DFT results

[rSCAN] Al4AsPSb2 [Pm] (remark: doubtful: it includes the strain energy of another functional's geometry): mixing energy relative to Al2AsSb and Al2PSb in the R3m structure = 1.426 meV/atom